Computed values

crystal; space group; method; wavelength of the reflectance dip [nm]; R at the reflectance dip [%]
Sc8Te4Se3S; R-3m; DFT (r2SCAN); 450; 22
Hf6InGa; P4/mmm; DFT (r2SCAN); 720; 60
LaRh3B2; P6/mmm; DFT (r2SCAN); 480; 42
Al₂Pt₃Ta; P4/mmm; DFT (r2SCAN); 410; 41
IrLa₂; P3̄m1; r2SCAN+rVV10; 500; 33
In₂AgSe₄; P4̄2m; r2SCAN+rVV10; 690; 11
Zn₂RhBa; R3̄m; DFT (r2SCAN); 540; 53
CuPt₆Y; P4/mmm; DFT (r2SCAN); 620; 57
Os₃Mo; P6₃/mmc; DFT (r2SCAN); 620; 51
Y3Mg2Pt3In; Amm2; DFT (r2SCAN); 390; 39
AgPtPd₂Mg₄; R3̄m; DFT (r2SCAN); 490; 54
Rh₃Tl₂NaO₈; R3m; DFT (r2SCAN); 720; 12